Computed values

Hf2RuNiSi2 (hafnium ruthenium nickel silicide) [R-3m] (pressure: 3 GPa) was studied in PET-OMat-S (machine-learned potential), where its volume equals 17.0 Å³/atom.
Hf2TaSe6 (hafnium tantalum selenide) [P-3m1] (under +2.25% shear between [11-20] and [1-100]) was studied in rev-vdW-DF2, where its mean distance to the nearest neighbour equals 2.643 Å, its shortest distance from Ta to its first shell of neighbours equals 2.631 Å and its longest distance from Ta to its first shell of neighbours equals 2.645 Å.
Within DFT (r2SCAN), Hf6CN5 [C2/m] ([100] axis strained uniaxially by +0.8%) is found to have a volume of 11.7 Å³/atom.
Within hybrid DFT (HSE06), a 2D sheet of Al2SeS is found to have a theoretical band gap of 2.87 eV.
Within DFT (PBEsol), KLaTi2O6 (potassium lanthanum titanium oxide) [I-42m] (+2% strain along the [001] axis, no transverse cell relaxation) is found to have an energy relative to the unstrained cell of 4.302 meV/atom and a uniaxial stress, positive in tension of 6.087 GPa.
Si2CGe [P3m1] ((0001) biaxial strain, ε = +2%) was studied in DFT (PBEsol), where its density of states within about 0.2 eV of the Fermi level equals 0.135 states/eV per atom, its energy relative to the unstrained cell equals 7.969 meV/atom and its mean in-plane stress, positive in tension equals 4.218 GPa.
SrLaGaO4 (strontium lanthanum gallium oxide) [I4mm] ((110) biaxial strain, ε = +1.5%) was studied in WC, where its theoretical band gap equals 3.29 eV.
Within DFT (PBEsol), Ba2S3 (barium sulfide) [I41md] ([001] axis strained uniaxially by +3%) is found to have a theoretical band gap of 1.51 eV.
Within SevenNet-0+D3(BJ) (machine-learned potential), WSeTe [P-3m1] (+2% (0001) biaxial strain, out-of-plane dimension fixed) is found to have an energy relative to the unstrained cell of 9.817 meV/atom and a mean in-plane stress, positive in tension of 3.347 GPa.
Within PBE+U, NaLaZr2O6 (sodium lanthanum zirconium oxide) [P4/mmm] is found to have a theoretical smallest direct gap of 3.351 eV.
Within PBE0@PBE, HfSi5N8 [I-4] (+1.6% uniaxial strain along [001]) is found to have a theoretical band gap of 5.43 eV.
the Ni-Cu-Zn compound NiCu2Zn [P4/mmm] ((001) biaxial strain, ε = -1%) was studied in DFT (r2SCAN), where its density of states within about 0.2 eV of the Fermi level equals 0.269 states/eV per atom, its mean Fermi velocity equals 6.430 10⁵ m/s, its energy relative to the unstrained cell equals 1.545 meV/atom and its mean in-plane stress, positive in tension equals -2.139 GPa.